Task: estimate the r2SCAN meta-GGA result for Ag at the Σ11 (332)[1-10] symmetric tilt grain boundary in bcc Mo (solute at its minimum-energy site, area per solute 0.93 nm²).
Answer: smallest Ag-Mo spacing around the Ag solute 2.59 Å, Ag solute charge from Bader analysis -0.80 e and volume of the Voronoi polyhedron around the Ag solute 16.2 Å3